Calculated properties

At the rev-vdW-DF2 level, monoclinic manganese(II) chloride (C2/m, #12) ((001) biaxial strain, ε∥ = -3%, ε⊥ = 0) shows a mean distance to the nearest neighbour of 2.495 Å, a shortest distance from Cl to its first shell of neighbours of 2.495 Å and a longest distance from Cl to its first shell of neighbours of 2.501 Å. At the GGA-PBE level, trigonal Sn2GeSeTe2 (P-3m1, #164) (shear strain of +3.6% between the [0001] and [1-100] directions) shows a mean distance to the nearest neighbour of 2.979 Å, a shortest distance from Te to its first shell of neighbours of 2.982 Å and a longest distance from Te to its first shell of neighbours of 3.204 Å. According to GGA-PBE, cubic Ge5C3 (P-43m, #215) (+2% [001] uniaxial strain, lateral dimensions fixed) has a mean distance to the nearest neighbour of 2.120 Å, a shortest distance from Ge to its first shell of neighbours of 2.093 Å and a longest distance from Ge to its first shell of neighbours of 2.305 Å. At the GGA-PBEsol level, tetragonal Ba2TiSnO6 (P4mm, #99) (+3% [110] uniaxial strain, lateral dimensions fixed) shows a mean distance to the nearest neighbour of 2.147 Å, a shortest distance from O to its first shell of neighbours of 1.810 Å and a longest distance from O to its first shell of neighbours of 2.136 Å. According to GGA-PBEsol, monoclinic LaTa3O9 (C2/m, #12) (+1.6% [001] uniaxial strain, lateral dimensions fixed) has a mean distance to the nearest neighbour of 2.009 Å, a shortest distance from La to its first shell of neighbours of 2.588 Å and a longest distance from La to its first shell of neighbours of 2.822 Å. According to GGA-PBEsol, cubic tantalum carbide (F-43m, #216) (shear strain of +4.5% between the [001] and [110] directions) has a mean distance to the nearest neighbour of 2.064 Å, a shortest distance from C to its first shell of neighbours of 2.064 Å and a longest distance from C to its first shell of neighbours of 2.087 Å. According to GGA-PBE, Ag2ZnO2 (P21/c) (+2% biaxial strain in the (100) plane, other dimensions held) has a mean distance to the nearest neighbour of 2.080 Å, a shortest distance from O to its first shell of neighbours of 1.982 Å and a longest distance from O to its first shell of neighbours of 2.273 Å. According to r²SCAN, Sc2TaNbO8 (Immm) (on the lattice of Lu2TaNbO8) has a mean distance to the nearest neighbour of 2.036 Å and a mean distance from the Sc site to its 6 nearest neighbours of 2.174 Å. According to GGA-PBE, cubic antiperovskite Ni3ZnN (at the lattice parameters of Ni3ZnC) has a mean distance to the nearest neighbour of 2.042 Å and a mean distance from the N site to its 6 nearest neighbours of 1.885 Å. At the r²SCAN level, tetragonal NaBiTe2 (I41/amd, #141) (shear strain of +4.5% between the [110] and [001] directions) (remark: doubtful: the cells may differ in a second way, such as a distortion that only some of them made, so their differences needn't come from the stated change) shows a mean distance to the nearest neighbour of 3.013 Å, a shortest distance from Na to its first shell of neighbours of 3.148 Å and a longest distance from Na to its first shell of neighbours of 3.378 Å. According to GGA-PBEsol, orthorhombic Mn4InAlB4 (Cmmm, #65) (shear strain of +2.25% between the [001] and [100] directions) has a mean distance to the nearest neighbour of 2.014 Å, a shortest distance from B to its first shell of neighbours of 1.714 Å and a longest distance from B to its first shell of neighbours of 1.762 Å. At the GGA-PBE level, monoclinic NbW6 (C2/m, #12) ((001) biaxial strain, ε∥ = +3%, ε⊥ = 0) shows a mean distance to the nearest neighbour of 2.768 Å, a shortest distance from Nb to its first shell of neighbours of 2.768 Å and a longest distance from Nb to its first shell of neighbours of 2.880 Å. According to r²SCAN, Hf4Zr3N7 (R-3m) (+3% shear strain between [0001] and [1-100]) has a mean distance to the nearest neighbour of 2.235 Å, a shortest distance from Hf to its first shell of neighbours of 2.206 Å and a longest distance from Hf to its first shell of neighbours of 2.311 Å. At the GGA-PBE level, monoclinic PtPd2TiSi4 (Pm, #6) (at the lattice parameters of PtPd2NiSi4) shows a mean distance to the nearest neighbour of 2.440 Å and a mean distance from the Ti site to its 10 nearest neighbours of 2.645 Å. According to GGA-PBEsol, orthorhombic ScHf2Nb (Pmm2, #25) ((001) biaxial strain, ε∥ = -3%, ε⊥ = 0) has a mean distance to the nearest neighbour of 2.913 Å, a shortest distance from Nb to its first shell of neighbours of 2.883 Å and a longest distance from Nb to its first shell of neighbours of 3.125 Å. At the GGA-PBEsol level, orthorhombic titanium orthosilicate (Cmmm, #65) (+4.5% [001] uniaxial strain, lateral dimensions fixed) shows a mean distance to the nearest neighbour of 1.853 Å, a shortest distance from O to its first shell of neighbours of 1.816 Å and a longest distance from O to its first shell of neighbours of 1.992 Å. According to GGA-PBE, an atomically thin sheet of tungsten disulfide (uniaxial strain of +3.2% in the sheet plane, transverse to the shortest primitive vector, no Poisson relaxation) has a mean distance to the nearest neighbour of 2.423 Å, a height between the outermost atoms of 3.108 Å, a shortest distance from W to its first shell of neighbours of 2.423 Å and a longest distance from W to its first shell of neighbours of 2.447 Å. According to GGA-PBE, tetragonal YGaN2 (P4/mmm, #123) (at the lattice parameters of YInN2) has a mean distance to the nearest neighbour of 2.412 Å and a mean distance from the Ga site to its 6 nearest neighbours of 2.412 Å. According to GGA-PBEsol, GeSi2O6 (C222) (+3% biaxial strain in the (001) plane, other dimensions held) has a mean distance to the nearest neighbour of 1.652 Å, a shortest distance from O to its first shell of neighbours of 1.639 Å and a longest distance from O to its first shell of neighbours of 1.753 Å. At the PBE+D3(BJ) level, VHfTaSe6 (P3m1) (+3% biaxial strain in the (0001) plane, other dimensions held) shows a mean distance to the nearest neighbour of 2.608 Å, a shortest distance from Se to its first shell of neighbours of 2.540 Å and a longest distance from Se to its first shell of neighbours of 2.656 Å. At the GGA-PBE level, tetragonal Li4PbSe2I2 (P4/mmm, #123) (+3.6% [100] uniaxial strain, lateral dimensions fixed) shows a mean distance to the nearest neighbour of 2.729 Å, a shortest distance from I to its first shell of neighbours of 3.099 Å and a longest distance from I to its first shell of neighbours of 3.391 Å. According to GGA-PBE, cubic MnRh2Ge (Fm-3m, #225) (at the lattice parameters of MnCo2Ge) has a mean distance to the nearest neighbour of 2.482 Å and a mean distance from the Rh site to its 8 nearest neighbours of 2.482 Å. According to GGA-PBEsol, a sheet of As4SSe5 has a mean distance to the nearest neighbour of 2.621 Å, a height between the outermost atoms of 6.378 Å, a lattice constant a of 3.717 Å, a lattice constant b of 6.436 Å and a mean distance from the As site to its 6 nearest neighbours of 2.664 Å. At the GGA-PBE level, tetragonal HfZrSi2O8 (I-4m2, #119) (shear strain of +2.25% between the [110] and [001] directions) shows a mean distance to the nearest neighbour of 1.728 Å, a shortest distance from O to its first shell of neighbours of 1.644 Å and a longest distance from O to its first shell of neighbours of 1.651 Å.